Simulation summary

We ran r2SCAN on the (103) surface of Ag16Zn8GeSi7Se32 in I-4 and found that its γ_surf is 0.43 J/m^2.

When orthorhombic ZnAl2GeN4(1 1 0) surface in Pmn21, #31 is calculated with r2SCAN, the γ_surf is 2.03 J/m^2.

When the (111) surface of Zr2NiCu in P21/m (no spin) is calculated with r2SCAN, the γ_surf is 1.78 J/m^2.

We ran r²SCAN+rVV10 on orthorhombic ZrOsH3(0 1 0) surface in Cmcm, #63 and found that its γ_surf is 1.02 J/m^2.

When the (10-13) surface of GdZnGe in P63/mmc is calculated with r2SCAN, the γ_surf is 1.30 J/m^2.

We ran r²SCAN+rVV10 on monoclinic cadmium arsenate(0 1 0) surface in P21/c, #14 and found that its γ_surf is 0.75 J/m^2.

When cubic Nb3Al2C(2 1 1) surface in P4132, #213 is calculated with r2SCAN, the γ_surf is 2.53 J/m^2.

We ran r²SCAN+rVV10 on orthorhombic MgSb2(0 1 3) surface in Immm, #71 and found that its γ_surf is 0.52 J/m^2.

We ran r²SCAN+rVV10 on the (201) surface of CuCdAlTe3 in C2221 and found that its γ_surf is 0.52 J/m^2.

We ran r2SCAN on triclinic Ca32Ti7MoN32(1 -1 0) surface in P1, #1 (remark: perhaps lowered by a distortion) and found that its γ_surf is 0.92 J/m^2.

We ran r2SCAN on the (100) surface of Hf3Ni4As4 in Pm (no spin) and found that its γ_surf is 1.30 J/m^2.

When the (510) surface of Mg4ZnSe5 in Cmc21 is calculated with r²SCAN+rVV10, the γ_surf is 0.57 J/m^2.

When perovskite neodymium chromite(0 0 1) surface is calculated with r2SCAN, the γ_surf is 1.73 J/m^2.

We ran LDA on hexagonal Y3SiN2(10-11) surface in P63/mmc, #194 and found that its γ_surf is 1.48 J/m^2.

We ran r2SCAN on cubic TmPd6Bi(1 0 0) surface in Fm-3m, #225 and found that its γ_surf is 1.42 J/m^2.

We ran LDA on MnP-type platinum silicide(1 0 1) surface and found that its γ_surf is 1.68 J/m^2.

We ran r2SCAN on rhombohedral La2Au17(11-20) surface in R-3m, #166 and found that its γ_surf is 0.88 J/m^2.

We ran r²SCAN+rVV10 on orthorhombic ordered In0.5Al0.5N(2 1 0) surface in Pna21, #33 and found that its γ_surf is 2.11 J/m^2.

We ran r2SCAN on monoclinic ScIn7Si8O28(1 1 1) surface in C2, #5 and found that its γ_surf is 1.05 J/m^2.

When the (100) surface of HfSeI in P42/mmc is calculated with r2SCAN, the γ_surf is 0.24 J/m^2.

When orthorhombic HgCdAsI(0 0 1) surface in Pmma, #51 is calculated with r²SCAN+rVV10, the γ_surf is 0.18 J/m^2.

When the (131) surface of YCu4Ga in Cmmm is calculated with r2SCAN, the γ_surf is 1.51 J/m^2.

When monoclinic Ga4TiO8(2 0 -1) surface in C2/m, #12 is calculated with r2SCAN, the γ_surf is 0.85 J/m^2.

When the (131) surface of Ti4Ta2C5 in C2/m is calculated with r2SCAN, the γ_surf is 2.12 J/m^2.